{"formula": "NbTiMo2", "sg": "Fm-3m", "xc": "GGA-PBEsol", "density [g/cm³]": 8.749, "mean distance to the nearest neighbour [Å]": 2.737, "lattice constant a [Å]": 6.321, "mean distance from the Ti site to its 8 nearest neighbours [Å]": 2.737}